Calculations on a (11-20) film of TiZnGa (about 8 Å thick, with Pb for the outermost Ga) with vdW-DF2 yield a WF of 4.50 eV.

With PBEsol, we obtain for a (112̄0)-oriented surface of HfZrCTe in P3̄m1 (3.5 Å thin film) a WF of 3.98 eV.

With r2SCAN+SOC, we obtain for a (110)-oriented surface of CaPd₂Sb in Pnma (7.8 Å thin film) a WF of 4.16 eV.

Calculations on a (110)-oriented surface of TaW₂Mo in F4̄3m (9.0 Å thin film) with HLE17 yield a WF of 4.97 eV.